DFT results

Formula & Theory & Remark & d$_{NN}$(Co–Te), q = -2 [Å] & Bader charge of Co for the defect in charge state -2 [e] \\
\hline
Co on Mo's site in free-standing monolayer 2H-MoTe2 & HSE06 hybrid DFT & such sites, shapes and spins missed their lab check & 2.58 & 0.32 \\